DFT results

Crystal & Symmetry & Theory & Density of states within about 0.2 eV of the Fermi level [states/eV per atom] \\
\hline
Ca2PbSn5 & Pmmm & DFT (PBE) & 0.351 \\